Calculated properties

BeZnTe$_2$ [P$\bar{4}$m2], -0.8% uniaxial strain along [110]; LDA+U; calculated smallest direct gap 1.964 eV
LaRuCuB$_2$ [I$\bar{4}$m2]; DFT-PBEsol; energy of formation -0.3 eV per atom